Compound & Space group & Functional & Result \\
\hline
CaMgTe$_2$ & I4$_1$/amd, #141 & r2SCAN+rVV10 & elastic shear modulus 29 GPa; modulus of elasticity in tension 71 GPa \\
Y$_2$(CN$_2$)$_3$ & R$\bar{3}$c, #167 & HSE & V/N 16.2 Å³/atom \\